r2SCAN meta-GGA predicts that Sr<sub>2</sub>Ga<sub>2</sub>O<sub>5</sub> (Immm, No. 71) has an average electron effective mass of 0.48 m_0.

TASK gives HfZrTaSe<sub>6</sub> (R3, No. 146) a reflectivity R(λ = 589 nm) of 36.36 %, a refractive index at 589 nm of 3.214, an imaginary refractive index (589 nm) of 1.564, a refractive index at 193 nm of 2.287 and an imaginary refractive index (193 nm) of 1.750.

PBEsol+U gives TiVO<sub>4</sub> (Pmc2<sub>1</sub>, No. 26) a largest on-site spin moment of 1.072 μ_B.

WC predicts that Ru<sub>3</sub>GaC (Pm-3m, No. 221) (fixed Co<sub>3</sub>GaC cell) has a near-Fermi-level density of states (DOS, window half-width ≈ 0.2 eV) of 0.732 states/eV per atom.

PBEsol+D3(BJ) gives SO<sub>2</sub> (Aea2, No. 41) (under 6 GPa) a hole effective mass m<sub>h</sub>* harmonically averaged over directions of 1.386 m_0.

SevenNet-l3i5 (machine-learned potential) gives wurtzstannite Cu<sub>2</sub>ZnSnS<sub>4</sub> (-2.4% isotropic strain within the (010) plane) a strain energy of 7.864 meV atom⁻¹ and a mean biaxial stress (tension positive) of -2.591 GPa.

r2SCAN meta-GGA predicts that CaMn2Sb2 (P-3m1) (remark: not the ground state; doubtful: it relaxed to a cell whose proportions differ from the given one's by over 8%) has a magnetic moment of 1.97 μ_B/atom.

HSE06 hybrid DFT predicts that CO2 (Cmce) (at 2 GPa) has a theoretical lowest direct bandgap of 9.402 eV and a hole effective mass m<sub>h</sub>* harmonically averaged over directions of 2.208 m_0.